Formula, Space group, Case, Method, CBM depth below vacuum [eV]
GaSBr, Pmmn, "sheet, 2 layers", PBE+D3(BJ)+SOC, 4.94